- tetragonal TaRh$_{4}$Zn$_{3}$ in P4/mmm, no. 123: r2SCAN meta-GGA net spin moment 0.0 μB per atom
- Na6Sn2Se7 in C2/c: r²SCAN+rVV10 net spin moment 0.0 μB per atom
- rhombohedral ScZrNi$_{2}$Sn$_{2}$ in R3m, no. 160: r2SCAN meta-GGA net spin moment 0.0 μB per atom
- trigonal NaPd$_{2}$Se$_{3}$ in P$\bar{3}$m1, no. 164: r²SCAN+rVV10 net spin moment 0.0 μB per atom
- rhombohedral Hf$_{6}$Zn$_{7}$ in R$\bar{3}$m, no. 166: r2SCAN meta-GGA net spin moment 0.0 μB per atom
- orthorhombic ZrAsTe in Immm, no. 71: HSE06 hybrid DFT net spin moment 0.0 μB per atom
- tetragonal Mo$_{2}$RuB$_{2}$ in P4/mnc, no. 128: r2SCAN meta-GGA net spin moment 0.0 μB per atom
- rhombohedral ScIn$_{2}$Te$_{4}$ in R$\bar{3}$m, no. 166: r²SCAN+rVV10 net spin moment 0.0 μB per atom
- tetragonal La$_{3}$Ni$_{4}$P$_{4}$O$_{2}$ in I4/mmm, no. 139: r2SCAN meta-GGA net spin moment 0.0 μB per atom
- orthorhombic FeNiP in Pnma, no. 62: r2SCAN meta-GGA net spin moment 0.0 μB per atom
- RbHgBr3 in C2/c: r²SCAN+rVV10 net spin moment 0.0 μB per atom
- tetragonal MgHgZn$_{2}$Se$_{4}$ in I$\bar{4}$, no. 82: r²SCAN+rVV10 net spin moment 0.0 μB per atom
- orthorhombic TiGaGe in Cmcm, no. 63: r2SCAN meta-GGA net spin moment 0.0 μB per atom
- tetragonal TaPt$_{4}$ in I4/m, no. 87: r²SCAN+rVV10 net spin moment 0.0 μB per atom
- rhombohedral La$_{2}$Pd$_{5}$Ge$_{2}$ in R$\bar{3}$m, no. 166: r2SCAN meta-GGA net spin moment 0.0 μB per atom
- triclinic CdGa$_{7}$Al$_{8}$Sb$_{16}$ in P1, no. 1: GGA-PBEsol net spin moment 0.0 μB per atom